Calculated properties

According to PBEsol ΔSCF on r²SCAN+rVV10 geometries, a surface Y atom (bonded to 5 O, and to Cl of the adsorbate; 1.1 Å below the adsorbate-free surface's top heavy atom) beside reacted MoO2Cl2 (split into ClMoO2 (on O and Y) and Cl (on Y)) on clean Y2O3(111) (bixbyite, space group Ia-3) (surface concentration Γ = 0.52 nm⁻²) (remark: its lab check passed, but had no case like this; other products may be lower; less sure for a transition metal in a compound) has an Y 3d5/2 core-level shift with respect to the substrate line of 0.70 eV.
At the HSE06 ΔSCF on r²SCAN+rVV10 geometries level, a Y atom (bonded to 15 C, and to O of the surface) of intact adsorbed Y(MeCp)3 on (101) surface of α-cristobalite SiO2 with a single-silanol density of 4.9 nm⁻² (surface concentration Γ = 0.61 nm⁻²) (remark: not checked against measurements; less sure for a transition metal in a compound) shows a core-level Y 3d5/2 binding-energy shift (relative to Y bonded to 15 C in gaseous Y(MeCp)3) of -0.30 eV.